First-principles data

Holes in barium lanthanum gold sulfide BaLaAuS3 (#63) was studied in r²SCAN with spin–orbit coupling, where its thermopower at 300 K for a doping level of 1e+18 cm⁻³ equals 504 μV/K, its thermopower at 300 K for a doping level of 1e+19 cm⁻³ equals 310 μV/K, its thermopower at 300 K for a doping level of 1e+20 cm⁻³ equals 145 μV/K and its thermopower at 300 K for a doping level of 1e+21 cm⁻³ equals 70 μV/K.